Computed values

Crystal & Symmetry & System & Method & Remark & Result \\
\hline
baddeleyite-type hafnia & - & C–Ta defect pair (C$_\text{O}$–Ta$_\text{Hf}$), charge +3, on the O site with 3 Hf at 2.04 to 2.14 Å, atom: Ta with 6 O at 1.96 to 2.29 Å and 1 C at 2.03 Å, part of the defect & PBEsol ΔSCF on r²SCAN geometries & such values missed their lab check, which had only other elements; the frozen core may make Ta's shifts 10 to 20% too large & Ta 4f core-level binding energy shift relative to substitutional Ta on the Hf site in charge state +1 -0.30 eV \\
2H-tungsten disulphide & P6$_{3}$/mmc, No. 194 & N–Ta defect pair (N$_\text{S}$–Ta$_\text{W}$), 2H polytype, at the measured lattice, charge 0, atom: Ta with 1 N at 2.03 Å and 5 S at 2.45 to 2.48 Å, part of the defect & r²SCAN ΔSCF & such values missed their lab check, which had only other elements; the frozen core may make Ta's shifts 10 to 20% too large & Ta 4f core-level binding energy shift relative to substitutional Ta on the W site in charge state -1 0.43 eV; initial-state Ta 4f binding-energy shift with respect to the Ta_W defect with charge -1 0.48 eV; Ta 4f XPS shift due to final-state effects (referenced to tantalum substituting for tungsten in the -1 charge state) -0.05 eV \\
ordered Hf$_{0.5}$Zr$_{0.5}$O$_{2}$ & Pc, No. 7 & Al–Ta defect pair (Al$_\text{Zr}$–Ta$_\text{Hf}$), polar orthorhombic phase, Hf and Zr in alternate (001) planes, charge -2, atom: Ta with 6 O at 1.98 to 2.19 Å and 1 Zr at 2.91 Å, part of the defect & HSE06 ΔSCF on r²SCAN geometries & such values missed their lab check, which had only other elements; the frozen core may make Ta's shifts 10 to 20% too large & Ta 4f core-level binding energy shift relative to substitutional Ta on the Hf site in charge state +1 -2.89 eV \\